## Ge3SSeTe (space group Cm, No. 8), (010)-oriented surface, 5.9 Å thick layer
PET-OMat-S (machine-learned potential) results
surface energy: 0.33 J/m^2

## CuV3 (space group Cmmm, No. 65), (010)-oriented surface, 7.8 Å thick layer
DFT (r2SCAN) results
surface energy: 2.44 J/m^2